Calculated properties

Formula & Symmetry & Case & Method & Remark & Result \\
\hline
Si(001)-(2×1) with H on the surrounding sites and one subsurface Sb atom right under the reaction site & - & reaction Cl* + H* → HCl(g) (recombinative desorption) at neighbouring atoms of two dimers in one row (Si-Cl and Si-H), 2.36 nm² supercell & HSE06-D3(BJ)//r²SCAN+rVV10 & not checked against measurements; its electronic state is in doubt & energy of reaction to the separated products 1.94 eV; E$_{des}$ of the gaseous product 0.12 eV \\
Ir(111)/bcc Ta(110) CSL heterointerface containing O & - & interfacial solute density of one atom per 0.77 nm², 6:5 surface cells in coincidence at 19.5°, tantalum layer strained by 0.8% and -1.3% & DFT (r2SCAN) & this method missed its lab check; an idealized interface, with no sites tried inside the Ta; the conductor would break within itself first & solute-induced change in the work of separation per solute atom in the Rice-Wang model, solute on the Ir side after fracture (negative = embrittling) 1.80 eV; work of separation with solute minus that without, per area (solute on the Ir side of the fracture) 0.38 J/m2 \\
amorphous In-Ga-Zn oxide (In:Ga:Zn = 2:1:2) & - & O atom (bonded to 1 In, 1 Ga and 2 Zn at 1.97 to 2.12 Å), defect-free, quenched sample 4 & HSE06 on r²SCAN geometries & such values missed their lab check; a learned potential made the glass & ¹⁷O quadrupole coupling C_Q (eQV_zz/h) 2.27 MHz \\
an O vacancy near the interface of Si4O5N2 on Si(001) & - & 1.9 Å into the amorphous Si4O5N2 from interface 1, total charge 0, reaction: among the atoms of Si-Si + H2O, a step that breaks Si-Si and O-H and forms Si-H and Si-H & DFT (r2SCAN) & one path at one site in one model; a more direct path may be much lower; only H's modes are counted; not checked against measurements & ΔE$_{ZPE}$‡ (forward, H) -0.168 eV; zero-point vibrational energy (ZPVE) correction to the forward barrier height, deuterium case -0.119 eV; zero-point energy correction to the reverse barrier for hydrogen -0.080 eV; ΔE$_{ZPE}$,rev (D) -0.056 eV; ZPE correction to the reaction energy (H) -0.089 eV; ZPE correction to the reaction energy (D) -0.063 eV \\
Si-doped antipolar orthorhombic Pbca Hf$_{0.5}$Zr$_{0.5}$O$_{2}$ with 3.12% of the cation sites occupied by Si & - & zero stress, one Zr$_{16}$Hf$_{15}$SiO$_{64}$ special quasirandom structure (SQS) & DFT (PBEsol) & not checked against measurements & smallest pseudocubic lattice constant 4.996 Å; intermediate pseudocubic lattice parameter 5.058 Å; pseudocubic long-axis length 5.217 Å \\
GaN & P6$_{3}$mc & Fe_Ga at the PSF on the (11-20) plane, 1/2[1-101] shift, net charge 0 in units of the elementary charge & DFT (r2SCAN) & not checked against measurements & ΔE$_{seg}$ (site adjacent to the fault plane, nearest position, negative = segregation favored) -0.126 eV \\
asymmetric 77° grain boundary (3 -1 0)/(1 1 0) in δ-Ni2Si & - & - & RPBE & not checked against measurements; may depend on the cell's size & excess energy of the grain boundary per unit area 0.83 J/m2 \\
clean Ge(001)-(2×1) apart from the reaction site & - & reaction GeH2* → Ge* + H2(g) (elimination from an adsorbed fragment; the group's H leaves with one of its own H atoms) bridging neighbouring atoms of two dimers in one row (Ge and Ge), 2.56 nm² supercell & HSE06-D3(BJ)//r²SCAN+rVV10 & not checked against measurements; a higher saddle may lie on the way; other bonds change too; the surface rearranged as it relaxed & ΔE‡ 1.40 eV; E$_{a}$,rev (from adsorbed products) 0.31 eV \\
the aqueous oxidation of the Si-Si bond of SiH2(SiH3)-SiH3 (a cluster model of silicon) by HO2⁻ & - & 3 further explicit waters, etchant at 1 mol/L, multistep oxidation & r²SCAN-D4/SMD//B3LYP-D4 & this method missed its lab check & Δ‡G at 25 °C (greatest increase from the reactants or any preceding local minimum) 28.2 kJ/mol; decadic logarithm of the Eyring–Polanyi rate per bond in s⁻¹ at 25 °C with etchant at 1 mol dm⁻³ 7.9 \\
PdAl$_{2}$ & Fm-3m & single-crystalline, specularity parameter p = 0, average over crystal orientations & RPBE + a Boltzmann size-effect model & not checked against measurements; its bulk resistivity comes from a calculation that missed its lab check & resistivity of a 5 nm wide square wire at 295 K 22.4 μΩ·cm; resistivity of a 10 nm wide square wire at 295 K 14.5 μΩ·cm; resistivity of a 20 nm wide square wire at 295 K 10.5 μΩ·cm; resistivity of a 50 nm wide square wire at 295 K 8.13 μΩ·cm \\
Si(100)-p(2×2) (clean, buckled dimers) & - & surface Si atom (bonded to 3 Si; 0.7 Å below the surface's top heavy atom; one of 4 alike) & r²SCAN+rVV10 & - & d$_{min}$(Si–Si) 2.33 Å; longest Si-Si bond distance 2.34 Å \\
Si–O bond cleavage in Si(OH)$_{2}$F-OSi(OH)$_{3}$ (SiO$_{2}$ cluster model) by HF$_{2}$⁻ and NH$_{4}$⁺ in aqueous solution & - & associative route in 1 M pre-associated etchant with 3 extra explicit solvent waters & ωB97M-V/C-PCM//B3LYP-D4 & this method missed its lab check; the change with temperature is unreliable & common logarithm of the transition-state theory (TST) rate per bond per second with 1 molar pre-associated etchant at 80 °C 4.7 \\
the reaction BC* → B* + C* on Ir(211) & - & - & r²SCAN+rVV10//rev-vdW-DF2 & not checked against measurements & ΔE of reaction with adsorbates at infinite separation -0.48 eV \\
CHC* → C2* + H* on Ru(0001) precovered with 11.8 F/nm² & - & supercell area of 1.02 nm² & rev-vdW-DF2 & the layer rearranges into a higher form than its reference, and a lower one may exist & length of the breaking C-H bond in the transition state 1.61 Å; magnitude of the imaginary frequency at the transition state in the rigid-slab approximation 987 cm-1; net Bader charge of the adsorbate at the transition state -0.61 e; ZPE(TS) − ZPE(reactant state) -0.13 eV \\
wurtzite CoO(0001) with 5.7 bridging OH per nm² (a model of cobalt's native oxide) & - & inhibitor layer of acetylacetone (enol) (bound by Hacac + OH* → C5H7O2* + H2O), 1.40 nm² cell & HSE06-D3(BJ)//r²SCAN+rVV10 & r2SCAN+rVV10 missed its lab check on layers' densities and losses & incremental reaction energy per molecule from 0 to 0.7 molecules per nm² -0.86 eV; incremental reaction energy per molecule from 0.7 to 1.4 molecules per nm² -0.85 eV; incremental reaction energy per molecule from 1.4 to 2.1 molecules per nm² -0.90 eV; incremental reaction energy per molecule from 2.1 to 2.8 molecules per nm² -0.62 eV; incremental reaction energy per molecule from 2.8 to 3.6 molecules per nm² 0.35 eV \\
gas-phase reaction NiCl2(CO) → NiCl2 + CO & - & - & a collision-limit estimate on ωB97M(2)//PBE0-D3(BJ) & not checked against measurements; a ground state's spin is unsure & log10 of the upper-bound first-order rate constant (s⁻¹) in the high-pressure limit at 200 °C 9.2; log10 of the upper-bound first-order rate constant (s⁻¹) in the high-pressure limit at 300 °C 10.4; log10 of the upper-bound first-order rate constant (s⁻¹) in the high-pressure limit at 400 °C 11.2 \\
methylated amorphous SiO$_{2}$ with 2.8 × 10¹⁴ Si-CH$_{3}$/cm² and 1.4 × 10¹⁴ OH/cm² (SiOCH model) & - & reaction O-H* + RuCp2 → O-Ru(C5H5)* + CpH (RuCp2 = bis(cyclopentadienyl)ruthenium), 10 Pa gas pressure, 1.45 nm² cell & transition-state theory on optB88-vdW//r²SCAN+rVV10 & not checked against measurements; one patch of a glass that a learned potential made; the slab may have a lower form & Arrhenius desorption energy E$_{des}$ of the gaseous product, T = 250 °C 1.38 eV; log10 of the rate coefficient for desorption of the gaseous product in s⁻¹ at 250 °C 5.3 \\
In-Ga-Zn oxide (amorphous, 1:1:4 metal atomic ratio) & - & Zn atom (bonded to 5 O; 3.96 Å from the defect) at an O vacancy holding one H (charge -1; as H on metal; the missing O was bonded to 1 In and 3 Zn; nearest metals Zn at 1.6 Å, Zn at 1.8 Å, In at 2.0 Å, Zn at 2.1 Å and Zn at 3.5 Å) & HSE06 on r²SCAN geometries & such values missed their lab check; a learned potential made the glass; it may ionize in a larger cell; metals trap two of the electrons, and in HSE06 such forms are almost never as stable as charge +1 & ⁶⁷Zn NMR quadrupolar coupling parameter C_Q 28.1 MHz \\
Hf interstitial inside the layer of free-standing monolayer 1T-HfSe$_{2}$ & - & - & dielectric-dependent range-separated hybrid r²SCAN & a shallow level, mostly set by the cell's size; depends on the cell's size; the same atoms are lower as another defect; such values missed their lab check & (0/+1) defect level above the top of the valence band 1.51 eV; (0/+1) defect level below the bottom of the conduction band 0.54 eV; vacuum-aligned ε(+1/0) -4.98 eV \\
bare InP film surface, (110) orientation & - & reaction HfCl4 → HfCl3* + Cl* (dissociative adsorption), 1.47 nm² supercell & r²SCAN+rVV10 & this method missed its lab check on barriers & forward reaction barrier from the adsorbed state 0.50 eV; TS energy vs. separated reactants -0.98 eV; activation energy of the reverse reaction 0.09 eV \\
sinoite (Si$_{2}$N$_{2}$O) & - & V$_{O}$-Al$_{Si}$ associate, charge 0, spin 1/2, about C1 symmetry, nucleus: N with 3 Si at 1.71 to 1.74 Å, 1.71 Å from the atom with the most spin, the 3rd highest in isotropic coupling's size of 3 such & hybrid DFT (HSE06) & this charge is never the stable one & ¹⁴N A-tensor eigenvalue of smallest magnitude 13.8 MHz; ¹⁴N HFC principal value A$_{ii}$ (second largest in magnitude) 14.0 MHz; largest-magnitude principal component of the nitrogen-14 hyperfine interaction 25.1 MHz; core spin-polarisation contribution to the ¹⁴N Fermi contact term -3.38 MHz \\
gas-phase abstraction Ir(MeCp)(chd) + OH → Ir(cyclo[C(CH2)CHCHCHCH])(chd) + H2O & - & chd: 1,3-cyclohexadiene & r²SCAN-D4//ωB97X-D3(BJ) & the same calculation in ωB97M-V missed its lab check on transition metals' reaction enthalpies & 298 K reaction enthalpy -116.2 kJ/mol \\
atomic Cl adsorbed on Mo(110) precovered with 5.3 O per nm² & - & 1.12 nm² cell & RPBE//rev-vdW-DF2 & the same calculation in rev-vdW-DF2 missed its lab check on clean surfaces & ΔE$_{ads}$ (negative for stable adsorption) -3.53 eV; adsorption energy relative to that on the clean surface (positive = destabilized) 0.30 eV \\
CuAl$_{2}$ & I4/mcm & Ta diffusion via vacancies, Al-site substitutional–vacancy pair, vacancy also on the Al site & DFT (r2SCAN) & - & Bader charge of Ta in the lowest-energy configuration 0.45 e; Ta magnetic moment in the lowest-energy configuration 0.0 μB; defect-induced volume change upon relaxation, lowest-energy state -11.7 Å³; shortest Ta-Al distance in the lowest-energy state 2.81 Å; shortest Ta-Cu distance in the lowest-energy state 3.03 Å \\